Computed values

With r2SCAN-D4//PBE0-D3(BJ), we obtain for the gas-phase reaction [RhCl(CO)2]2 → 2 RhCl(CO)2 (remark: not checked against measurements) a Δ_dissH(298 K) of 242.0 kJ mol⁻¹.